Computed values

formula  system  theory  remark  result
TiN(111), with a full layer of O in the places of the next N, and H on one O in three  surface Ti atom (bonded to 3 O, and to O and 2 Cl of the adsorbate; 1.1 Å above the adsorbate-free surface's top heavy atom) beside intact adsorbed MoOCl4, coverage 1.08 per nm²  r2SCAN on r2SCAN+rVV10 geometries  an idealized termination; a bond of the surface opens; may include a change of magnetic state  QTAIM charge of Ti in the presence of the core hole, including the hole's charge 1.61 e; local spin moment of Ti in the presence of the core hole 1.85 Bohr magnetons
clean anatase-TiO2(101) slab  surface Ti atom (bonded to 5 O, and to O of the adsorbate; 0.7 Å below the adsorbate-free surface's top heavy atom) beside intact adsorbed MeOH, coverage 0.86 × 10¹⁴ cm⁻²  r2SCAN on r2SCAN+rVV10 geometries  -  ground-state partial charge on Ti from Bader analysis 2.31 e; QTAIM charge of Ti in the presence of the core hole, including the hole's charge 2.11 e
clean C54-TiSi2(001)  surface Ti atom (bonded to 7 Si, and to C of the adsorbate; level with the adsorbate-free surface's top heavy atom) beside intact adsorbed SiMe3(NHSiMe3), coverage 0.64 × 10¹⁴ cm⁻²  r2SCAN on r2SCAN+rVV10 geometries  the thin slab distorts; the surface is metastable, as it has a lower form; a bond of the surface opens  ground-state partial charge on Ti from Bader analysis 1.27 e; QTAIM charge of Ti in the presence of the core hole, including the hole's charge 0.88 e
hydroxylated tetragonal SrTiO3(001), SrO-ended, with 3.3 OH that bridge two Sr and 3.3 lattice OH per nm²  surface Ti atom (bonded to 6 O; 3.6 Å below the surface's top heavy atom; one of 4 alike)  r2SCAN on r2SCAN+rVV10 geometries  the real surface's full reconstruction is left out; the surface is metastable, as it has a lower form  ground-state partial charge on Ti from Bader analysis 2.30 e; QTAIM charge of Ti in the presence of the core hole, including the hole's charge 2.08 e
monoclinic HfO2(010) sandwiched between TiN(001) electrodes  Ti atom (bonded to 1 C at 2.03 Å and 5 N at 2.06 to 2.25 Å; bonded to the added C; in the electrode's outer plane) at C on O's site (2.2 Å into the monoclinic HfO2(010) from the electrode's outer plane) in a stack  r2SCAN meta-GGA  one small model of the interface; the stack has a lower, rebuilt form; includes a wider rearrangement of the stack  Bader partial charge q of titanium (ground state) 1.90 e
clean Ru(0001)  Ti atom (in C6H18N3Ti; bonded to 3 N, and to 3 Ru of the surface) of the adsorbed product of the step Ti(NMe2)4 → Ti(NMe2)3* + NMe2*, coverage 0.99 × 10¹⁴ cm⁻²  r2SCAN on r2SCAN+rVV10 geometries  the product may have lower forms  ground-state partial charge on Ti from Bader analysis 1.75 e; QTAIM charge of Ti in the presence of the core hole, including the hole's charge 1.38 e; adsorbate's uptake of Bader electrons in response to core ionisation (overstates the charge transfer) 1.16